Calculated properties

* alpha-quartz silica [P3_221, no. 154], complex formed by Li in an interstitial position and Mg on the Si site (Li_i–Mg_Si), total spin moment of 2 μB in the +1 charge state and 1 μB in the 0 charge state: r2SCAN (remark: the spin is unsure; such values missed their lab check) emission width at 0 K (electron capture at charge +1) 0.57 eV
* α-aluminum oxide [R-3c, no. 167], Co on the Al site (Co_Al), charge -1, spin 3/2, about C3 symmetry, nucleus: Co with 6 O at 1.97 to 2.14 Å, part of the defect and with the most spin: PBEsol on HSE06 geometries (remark: transition-metal guests' couplings missed their lab check; the orbital term is left out, and may be large) isotropic ⁵⁹Co hyperfine coupling a -132 MHz, axial ⁵⁹Co hyperfine coupling b (A∥ = a + 2b) 29.5 MHz
* ferroelectric orthorhombic hafnia, Ti on the Hf site (Ti_Hf), charge -2, spin 1, about C1 symmetry, nucleus: Hf with 7 O at 2.06 to 2.23 Å, 3.38 Å from the atom with the most spin: r2SCAN on HSE06 geometries (remark: hardly checked against measurements for such a metal; the electron may be partly the host's own; the isotropic part lacks core polarization) isotropic ¹⁷⁷Hf hyperfine coupling a 2.54 MHz, axial ¹⁷⁷Hf hyperfine coupling b (A∥ = a + 2b) -0.17 MHz
* amorphous gallium zinc oxide with an atomic Ga:Zn ratio of 2:1, O atom (bonded to 1 Ga and 2 Zn; 3.83 Å from the defect) at an O vacancy with one H 3.4 Å away (charge +1; as H on metal; the missing O was bonded to 2 Ga and 1 Zn; the metals nearest to the vacant site are Ga at 1.7 Å, Ga at 2.0 Å, Zn at 2.1 Å, Ga at 3.3 Å and Zn at 3.4 Å): LAK on r2SCAN geometries (remark: such values missed their lab check; a learned potential made the glass) quadrupole coupling C_Q of ¹⁷O 5.20 MHz
* Nb(110) (clean surface), ordered monolayer of the thiol C6H6S (R-SH → RS* + ½ H2, R = phenyl), packing density 4.34 molecules/nm², 2 per supercell: BEEF-vdW on rev-vdW-DF2 geometries (remark: not checked against measurements) reaction energy per molecule (from the uncoated surface and the gas, negative if favourable) -2.69 eV, work function of the uncoated surface 4.68 eV
* a Si dangling bond (backed by three O) near the interface of SiO2 on Si(110), 4.3 Å into the amorphous SiO2 from interface 2, total charge 0, reaction: Si• + NH3 → Si-NH2 + H: r2SCAN (remark: one path at one site in one model; the bonds that change differ from those named; only H's modes are counted; not checked against measurements) zero-point correction to the forward barrier (with hydrogen) -0.261 eV, zero-point correction to the forward barrier (with deuterium) -0.185 eV, zero-point correction to the reverse barrier (with hydrogen) 0.025 eV, zero-point correction to the reverse barrier (with deuterium) 0.017 eV, zero-point correction to the reaction energy (with hydrogen) -0.286 eV, zero-point correction to the reaction energy (with deuterium) -0.202 eV
* thermal ALD of Ru on Ru(10-11) from Ru(acac)3, then H2O, doses: 10 Pa for 2 s then 100 Pa for 10 s, with 5 s purges, acac: acetylacetonate: a mean-field microkinetic model on rev-vdW-DF2 (worse than guessing on published processes) (remark: this model missed its lab check; the precursor already loosens a ligand as it lands; the model has no sink for the precursor's carbon, so any that stays limits growth; rests on which adsorbates are assumed to crowd each other; the precursor may go on decomposing, so the real window may end far lower; the film may be impure) lowest temperature of the ALD window (scanned from 50 to 400 °C) 275 °C
* bulk AlN (P63mc) in which antimony occupies 2.78% of the nitrogen positions (impurity density 1.3×10²¹ cm⁻³), periodic neutral impurities, r2SCAN lattice of the undoped host, spin-orbit coupling neglected: LAK on r2SCAN geometries (remark: not checked against measurements) calculated mean energy of the impurity band in the gap (above the valence band edge) 1.81 eV, calculated bottom of the impurity band in the gap (above the valence band edge) 1.53 eV, calculated top of the impurity band in the gap (above the valence band edge) 2.16 eV, filling of the impurity band in the gap 100 %, share on Sb of the impurity band in the gap 50 %, share on Sb's neighbors of the impurity band in the gap 13 %
* Sn_4 on NH-terminated TiN(111), NH filling every site of the next N layer, lowest-energy isomer identified, without surface reaction: r2SCAN+rVV10 (remark: this method missed its lab check; a lower flat form between the capping groups may have been missed; includes a change of depth between the clusters; an idealized termination) energy to split into adsorbed clusters of 2 and 2 atoms 1.59 eV
* Ca adatom on free-standing 1H-MoTe2 monolayer with a Mo monovacancy, adsorption geometry, 62-atom sheet under periodic boundary conditions: r2SCAN+rVV10 highest filled level relative to the vacuum (on the atom's side) -3.99 eV, lowest empty level relative to the vacuum (on the atom's side) -3.66 eV
* 4H-silicon carbide, complex formed by Sc on the Si site and Cl on the C site (Sc_Si–Cl_C), 4H polytype, charge -1, C1 symmetry, atom: the defect's Cl, with 3 Si and 1 Sc as neighbours: r2SCAN on-site force constant (stiffest axis, with all other atoms held) 16.8 eV/Å², on-site force constant (middle axis, with all other atoms held) 11.7 eV/Å², on-site force constant (softest axis, with all other atoms held) 7.69 eV/Å²
* low-density a-InGaZnO4 (ρ = 4.75 g/cm³), O atom (bonded to 3 In and 1 Zn; 3.23 Å from the defect) at an O vacancy (charge +2; the missing O was bonded to 2 In and 1 Ga; nearest metals Ga at 2.1 Å, In at 2.3 Å, In at 3.2 Å, In at 3.2 Å and Zn at 4.0 Å): LAK on r2SCAN geometries (remark: such values missed their lab check; a learned potential made the glass; includes a lasting rearrangement of the glass) quadrupole coupling C_Q of ¹⁷O 2.63 MHz
* atomic chlorine adsorbed on the Si-terminated (110) surface of Mo3Si with 3.7 preadsorbed N(CH3)2 per nm², 1.35 nm² of surface per periodic cell: rev-vdW-DF2 (remark: the layer rearranges into a higher form than its reference, and a lower one may exist; the search may have missed a lower arrangement of the layer) shortest bond from adsorbate Cl to surface Mo 2.47 Å
* amorphous indium gallium oxide with an atomic In:Ga ratio of 2:1, O atom (bonded to 2 In and 2 Ga; 2.80 Å from the defect) at an O vacancy with one H 4.4 Å away (charge +1; as H on metal; the missing O was bonded to 1 In and 2 Ga; the metals nearest to the vacant site are Ga at 2.1 Å, Ga at 2.5 Å, In at 2.7 Å, In at 3.1 Å and Ga at 3.2 Å): HSE06 on r2SCAN geometries (remark: such values missed their lab check; a learned potential made the glass) quadrupole coupling C_Q of ¹⁷O -1.63 MHz
* gaseous InEt2(hmds), name: (bis(trimethylsilyl)amido)diethylindium (INCA-1): G0W0@ωB97X-D3(BJ)//ωB97X-D3(BJ) (remark: not checked against measurements) binding energy of occupied level 20 (counted from the highest, with levels of like energy grouped) 22.8 eV, binding energy of occupied level 21 (counted from the highest, with levels of like energy grouped) 22.9 eV, binding energy of occupied level 22 (counted from the highest, with levels of like energy grouped) 23.5 eV, binding energy of occupied level 23 (counted from the highest, with levels of like energy grouped) 23.7 eV, binding energy of occupied level 24 (counted from the highest, with levels of like energy grouped) 23.9 eV, binding energy of occupied level 25 (counted from the highest, with levels of like energy grouped) 24.2 eV
* normal Si-O bond in the near-interface region of the Si4O5N2/Si(001) stack, 1.4 Å into the amorphous Si4O5N2 from interface 1, total charge 0, reaction: among the atoms of Si-O + HF, a step that breaks F-H and forms Si-F and O-H: RPBE (remark: one path at one site in one model; not checked against measurements) reaction energy (final less initial state) 1.03 eV